Computed values

baddeleyite (zirconium(IV) oxide), La_Zr-Hf_Zr, charge 0, spin 1/2, about C1 symmetry, nucleus: O with 1 O at 2.11 Å, 3 Zr at 2.21 to 2.25 Å and 1 Hf at 2.50 Å, 2.11 Å from the atom with the most spin; HSE06 (remark: a lower, rearranged state exists); PAW-sphere p spin population of the atom: 0.403 electrons
α-Al2O3 in R-3c, F on O's site next to Ga on Al's site, charge 0, spin 1/2, about C1 symmetry, nucleus: O with 3 Al at 1.85 to 1.98 Å and 1 Ga at 2.02 Å, 2.02 Å from the atom with the most spin; HSE06 (remark: this charge is never the stable one); PAW-sphere p spin population of the atom: 0.010 electrons
wurtzite aluminium nitride in P6₃mc, #186, Va_N-Be_Al, charge -1, spin 1/2, about Cs symmetry, nucleus: N with 4 Al at 1.88 to 1.90 Å, 1.9 Å from the atom with the most spin; HSE06; PAW-sphere p spin population of the atom: 0.018 electrons
wurtzite gallium mononitride in P6₃mc, #186, Zn_Ga-B_Ga, charge 0, spin 1/2, about C1 symmetry, nucleus: N with 4 Ga at 1.94 to 1.96 Å, 2.98 Å from the atom with the most spin; HSE06; PAW-sphere p spin population of the atom: 0.032 electrons
α-quartz silicon(IV) oxide, Mg_Si-Mg_Si, charge -1, spin 1/2, about C1 symmetry, nucleus: O with 1 O at 1.32 Å and 1 Si at 1.70 Å, 1.32 Å from the atom with the most spin; HSE06; PAW-sphere p spin population of the atom: 0.211 electrons
anatase (titanium(IV) oxide), Ni_Ti defect, charge -1, spin 1/2, about D2d symmetry, nucleus: O with 2 Ti at 1.86 to 1.93 Å and 1 Ni at 1.98 Å, 1.98 Å from the atom with the most spin, mean of 4 alike; HSE06; PAW-sphere p spin population of the atom: 0.021 electrons
hafnon (hafnium(IV) silicate), Mn_Hf defect, charge -1, spin 2, about C2v symmetry, nucleus: O with 1 Si at 1.61 Å, 1 Hf at 2.07 Å and 1 Mn at 2.22 Å, 2.22 Å from the atom with the most spin, mean of 2 alike; HSE06; PAW-sphere p spin population of the atom: 0.028 electrons
baddeleyite-type hafnium(IV) oxide, Sc_Hf-F_O, charge +1, spin 1/2, on the O site with 3 Hf at a mean 2.08 Å, about C1 symmetry, nucleus: O with 3 Hf at 2.05 to 2.12 Å, 2.72 Å from the atom with the most spin; HSE06; PAW-sphere p spin population of the atom: 0.034 electrons
beta-gallium sesquioxide, Se_O defect, charge +1, spin 1/2, on the O site with 3 Ga at a mean 1.91 Å, about C1 symmetry, nucleus: O with 3 Ga at 1.85 to 1.93 Å, 3.26 Å from the atom with the most spin; HSE06 (remark: this charge is never the stable one); PAW-sphere p spin population of the atom: 0.026 electrons
HfZrO4 in Pc, Al on Hf's site next to W on Hf's site, polar orthorhombic phase, Hf and Zr in alternate (001) planes, charge -1, spin 1, about C1 symmetry, nucleus: O with 1 W at 2.06 Å, 1 Hf at 2.13 Å and 1 Zr at 2.14 Å, 2.06 Å from the atom with the most spin; HSE06; PAW-sphere p spin population of the atom: 0.017 electrons